Calculated properties

Task: estimate the r2SCAN+D3(BJ) result for Sn2Pd10Te3Se [Amm2, #38].
Answer: atomic volume 19.3 Å³ per atom

Task: estimate the HSE result for the (110) face of Ga2Si2O7 [C2/m, #12] (4.8 Å film).
Answer: average nearest-neighbour interatomic distance 1.679 Å, vertical distance between the film's topmost and bottommost nuclei 3.953 Å and minimum nearest-neighbour distance 1.613 Å